First-principles data

With GGA-PBEsol, we obtain for Hf4B3C (Pm-3m) (remark: doubtful) an energy of mixing ΔE_mix (reference states: HfC and HfB, both in space group Fm-3m) of 23.89 meV/atom.